| compound | symmetry | system | functional | remark | result |
|---|---|---|---|---|---|
| a free-standing (111) film of 6 cation layers cut from polar orthorhombic (Pca21) Hf0.5Zr0.5O2 | - | polar axis c, Hf and Zr in alternate planes, with 1 × (OH⁻ added on the positive face and H⁺ added on the negative face), doped with 2 N for O and 1 O vacancy per 45 Å² cell, dopants in the middle layers | PBEsol on r2SCAN+rVV10 geometries | not checked against measurements; sensitive to the arrangement of H; its sign can depend on which middle layer the dopants took | ΔE_vac(doped) − ΔE_vac(undoped) with ΔE_vac taken as positive minus negative polar face 0.10 eV |
| anatase TiO2 supercell of 16 formula units with 1 P substituting for Ti and 1 N for O | - | stress-free P1 structure, lowest-energy arrangement identified, parent anatase axes, a ≤ b | PBEsol | the same calculation in PBEsol on the r2SCAN+rVV10 structure missed its lab check | electronic contribution to the permittivity along a 6.70; b-axis optical permittivity 6.32; high-frequency dielectric constant along c 6.06 |
| a-InGaZnO (In:Ga:Zn = 3:2:1) | - | O atom (bonded to 2 In and 1 Ga; to 2 In and 2 Ga without the defect; 2.98 Å from the defect) at an O vacancy holding one H (charge +1; as H on metal; the missing O was bonded to 1 In, 1 Ga and 2 Zn; nearest metals Ga at 1.9 Å, Zn at 2.3 Å, In at 2.5 Å, Zn at 2.6 Å and Ga at 3.2 Å) | LAK on r2SCAN geometries | such values missed their lab check; a learned potential made the glass; includes a lasting rearrangement of the glass | C_Q (e²qQ/h) of ¹⁷O 4.81 MHz |
| amorphous Ta3N5 | - | reaction Ta-N + H2 → Ta-H + H-N of one molecule with one Ta-N bond, at one 2.01 Å bond picked as typical, with the attacked Ta bonded to 6 N, and the leaving N to 4 Ta at angles of 87°, 94° and 152° to the bond | transition-state theory on r2SCAN+rVV10 | not checked against measurements; a learned potential made the glass; the search is unsure in glasses with a metal; the attacked bond doesn't fully break; no tunnelling or back reaction | base-10 logarithm of the unimolecular rate constant in s⁻¹ for reaction of the pre-reactive complex at 400 °C 0.3; base-10 logarithm of the per-bond reaction rate in s⁻¹ under equilibrium with the gas phase (p = 1 bar, T = 400 °C) -8.4; base-10 logarithm of the unimolecular rate constant in s⁻¹ for reaction of the pre-reactive complex at 900 °C 5.2; base-10 logarithm of the per-bond reaction rate in s⁻¹ under equilibrium with the gas phase (p = 1 bar, T = 900 °C) -2.1 |
| β-Si3N4(10-10) with 4.5 NH2 and 4.5 NH per nm² | - | etch step (*N)SiF3 + HF(g) + NH3(g) → *NH + NH3(g) + SiF4(g) (HF breaking the last Si-N back bond, with NH3 as the proton's relay; once the site has reacted with 2 HF; the site also has a dative bond to *NH2), 1.32 nm² cell | transition-state theory on HSE06-D3(BJ)//r2SCAN+rVV10 | r2SCAN+rVV10 missed its lab check on barriers; the products lie above the transition state | log₁₀ of the surface reaction rate constant k (s⁻¹) from the adsorbed state at 25 °C -6.3; log₁₀ of the surface reaction rate constant k (s⁻¹) from the adsorbed state at 250 °C 1.5; log₁₀ of the surface reaction rate constant k (s⁻¹) from the adsorbed state at 600 °C 5.6 |
| cubic ZnS (F-43m) doped with Br on 6.25% of the S sites (1.6×10²¹ cm⁻³) | - | periodically repeated neutral dopants, lattice constants fixed at the undoped r2SCAN values, no SOC | r2SCAN | the same calculation in HSE06 missed its lab check; the sampled k-points may miss some valleys | conduction-electron optical mass m_opt 0.495 mₑ; bare plasma frequency ωp 2.11 eV |
| bare Ge(100), with buckled dimers (p(2×2)) | - | reaction Ti(NMe2)4 → Ti(NMe2)3* + NMe2* (dissociative adsorption), periodic surface cell, 1.28 nm² | rev-vdW-DF2//r2SCAN+rVV10 | r2SCAN+rVV10 missed its lab check on barriers; a higher saddle may lie on the way; a more strongly bound state lies off this path; the saddle covers only a later part of the step | surface reaction barrier from the adsorbed reactant, E_act 0.36 eV; overall activation energy, largest rise from any state to a later one 0.36 eV |
| Rh(CH2CHCH2)3 on I-precovered Rh(111) (3.8 I/nm²) | - | cell cross-section 1.57 nm^2 | r2SCAN+rVV10//rev-vdW-DF2 | the same calculation in rev-vdW-DF2 missed its lab check on clean surfaces; it may split as it lands; the slab's lower magnetic state isn't used; it binds differently on the clean surface | change in adsorption energy relative to the clean surface (positive = weaker binding) 0.77 eV |
| amorphous InGaZnO4 cooled from the melt at 3 K/ps | - | O atom (bonded to 1 In, 1 Ga and 2 Zn at 1.80 to 2.16 Å), defect-free, melt-quenched sample 6 | r2SCAN with semicore states | such values missed their lab check; a learned potential made the glass | C_Q (e²qQ/h) of ¹⁷O -2.29 MHz |
| unsupported 6-cation-layer slab model of the rutile (P42/mnm) TiO2 (110) surface | - | Ta,N co-doped 2×1 cell, 1 Ta on Ti and 1 N on O per 38 Å² cell, bare, dopants in the middle layers | r2SCAN+rVV10 | not checked against measurements | average effective coordination number of Ta 5.9; average Ta–ligand distance in the first coordination shell 1.984 Å; average Bader charge of Ta 2.90 e; average cation coordination of N 3; average N–ligand distance in the first coordination shell 1.930 Å; average Bader charge of N -1.40 e |
| cubic molybdenum | Im-3m | nickel atoms randomly occupying molybdenum lattice sites, N_defects/N_sites = 12.0/100, static ions, directional average | LDA + Kubo-Greenwood on PBEsol geometries | - | ρ_res 52.8 uOhm cm; residual electrical resistivity normalized by defect concentration 4.4 μΩ cm per % of sites |
| initially bare rutile GeO2(110), after replacing 1.9 O per nm² by S | - | 1.07 nm^2 surface supercell | r2SCAN+rVV10 | sensitive to the slab's thickness | initial-state mean Bader charge of the surface germanium atoms that go on to bond 1 added S 2.55 e; ⟨q_Bader⟩ after modification, surface Ge coordinated by 1 added S 2.34 e; mean Ge–O back-bond length before modification, for back bonds that stay intact, surface Ge bonded to 1 of the added S 1.935 Å; average backbond length to O after the modification for surface Ge bound to 1 of the added S (intact backbonds only) 1.936 Å |
| amorphous SiO2 with 4.1 OH per nm² | - | Cl atom (in Cl3Nb; bonded to Nb; accepting an H bond from O; Cl-Nb 2.34 Å; one of 2 alike) of the adsorbed product of the step O-H* + O-NbCl4* → (O)2NbCl3* + HCl (earlier: NbCl5 binds at O-H and loses Cl as HCl), coverage 0.69 per nm² | r2SCAN ΔSCF on r2SCAN+rVV10 geometries | its lab check passed, but had no case like this; one small patch, and a learned potential made the glass; the surface is metastable, as it has a lower form; the product may have lower forms | Cl 2p3/2 BE (vs. E_vac of the adsorbate-free surface, one-point calibration to experiment) 205.30 eV |
| zircon (ZrSiO4) | - | Si-site Ir | DD-RSH-CAM | - | zero-phonon energy for hole capture at a centre of charge -1 4.62 eV; relaxation energy E_rel (hole capture, initial charge -1) 0.89 eV; avg. phonon energy (h⁺ capture at q = -1) 86 meV; lower-bound Huang-Rhys factor for capture of a hole by the defect with charge -1 10.3; crossing-point barrier for nonradiative multiphonon hole capture by the center in charge state -1 3.91 eV; PL peak position for radiative hole capture by the -1 charge state 3.73 eV |
| regular C-C bond with added NH near the interface of SiO2 on the polar faces of 4H-SiC (model 4) | - | d = 1.1 Å into 4H-SiC, interface 1: SiO2/Si-face 4H-SiC(0001) | TASK | one site in one model; a lower structure may be missing; the defect moves or rebonds away from this site; its depth differs with its charge; the same calculation in HSE06 missed its lab check | thermodynamic transition level ε(+1/0) relative to the 4H-SiC valence band maximum 0.30 eV |
| gallium(III) arsenide | - | Ga-site Ta, charge +1, spin 1/2, about D2d symmetry, nucleus: Ta with 4 As at 2.50 Å, part of the defect and with the most spin | DD-PBE0 on HSE06 geometries | transition-metal guests' couplings missed their lab check; much of the isotropic part may be the PAW potential's error; the PAW potential made test molecules' isotropic parts too large; the orbital term is left out, and may be large; the isotropic part lacks core polarization | isotropic hyperfine interaction parameter for tantalum-181 -169 MHz |
| indium gallium oxide (amorphous, 1 In per 2 Ga) | - | O atom (of a hydroxyl; neighbours Ga at 1.98 Å (which has 5 O), In at 2.16 Å (6 O), In at 2.51 Å (7 O); H at 1.002 Å; 1.0 Å from the defect) at interstitial H (charge +1; as a hydroxyl; nearest metals Ga at 2.3 Å, Ga at 2.4 Å, In at 2.5 Å, Ga at 3.0 Å and In at 3.0 Å), spectral broadening 1 eV, measured ZnO peak used as the energy calibration standard | LAK with a full core hole on r2SCAN geometries | not checked against measurements; a learned potential made the glass | absorption cross-section at the only O K-edge peak 1.25 Mb |
| TaC | Fm-3m | Bi on C's site | r2SCAN | - | net Bader charge of bismuth -0.76 e; Bi magnetic moment 0 μ_B; relaxation volume 23.5 Å³; minimum Bi-Ta distance 2.56 Å; minimum Bi-C distance 3.17 Å |
| Li_Ta in a-Cu50Ta50 | - | average over sites | PBEsol on r2SCAN geometries | not checked against measurements; a learned potential made the glass; only 2 sites gave a value | substitution energy relative to bulk Li and bulk Ta 0.97 eV |
| ferroelectric o-phase (Pca21) Hf0.5Zr0.5O2 (001) layer between two grounded Ti-terminated TiN (111) contacts | - | 8 cation planes thick, ordered alloy, rock-salt TiN strained to fit the film, abrupt single-domain model, polarization counted from cubic fluorite, with Zr in place of all the outermost cations at its top interface | PBEsol on r2SCAN+rVV10 geometries | not checked against measurements; electrons in the film probably pin an interface's barrier; such voltages were far off in lab checks, mostly with the wrong sign | Vbi at D = 0 (top electron barrier minus bottom) 0.08 V |
| Cl-Si(100) surface (2×1, 1 Cl on each dimer atom) | - | etch step Cl2(g) → Cl (on the site's neighbour Si and the site's own Sn) + Cl (on the site's own Sn), with the surface's Si-Sn (the named bond) parted (the first reaction of Cl2 near the Sn-Si back bond of (*Si)2SnCl2; once the site has reacted with 1 Cl2; Sn in place of the reacting Si atom), supercell cross-section 1.18 nm² | r2SCAN+rVV10 | includes the strain of a crowded layer | scissile Cl–Cl bond length in the transition-state geometry 2.08 Å |
| amorphous In-Ga-Zn oxide (In:Ga:Zn = 2:1:1) | - | O atom (of a hydroxyl; neighbours In at 2.12 Å (which has 6 O), In at 2.12 Å (6 O); H at 0.966 Å; 0.97 Å from the defect) at interstitial H (charge +1; as a hydroxyl; nearest metals In at 2.5 Å, In at 2.5 Å, Ga at 2.5 Å, Ga at 2.5 Å and In at 2.9 Å) | r2SCAN with half a core hole | such values missed their lab check; a learned potential made the glass | O K-edge XANES onset shift (same atom, with defect minus without) 2.10 eV; shift of the intensity-weighted mean energy of the O K-edge absorption vs. the same atom with the defect absent 0.98 eV |
| diffusion of the pair of substitutional W and a vacancy on Al sites along the Σ5 (310)[001] symmetric tilt grain boundary in CsCl-type RhAl | - | - | RPBE | not checked against measurements | migration barrier along [1-30] 4.03 eV |
| amorphous Ga-Zn oxide (Ga:Zn = 1:5) | - | O atom (bonded to 4 Zn; 2.86 Å from the defect) at interstitial H (charge -1; as H on metal; nearest metals Zn at 1.6 Å, Zn at 1.7 Å, Zn at 2.8 Å, Zn at 3.1 Å and Zn at 3.2 Å) | LAK on r2SCAN geometries | such values missed their lab check; a learned potential made the glass; usually not the lowest form at this charge; includes a lasting rearrangement of the glass | C_Q (e²qQ/h) of ¹⁷O -1.56 MHz |